Calculated properties

## lithium mercury phosphide (Li4HgP2) (No. 166)
DFT (PBEsol) results
bulk modulus K: 35 GPa